When self-diffusion in the rhodium crystal lattice is calculated with RPBE (remark: the same calculation in r2SCAN missed its lab check), the Rh monovacancy formation energy is 1.70 eV and the formation energy of the Rh self-interstitial atom (SIA) is 5.99 eV.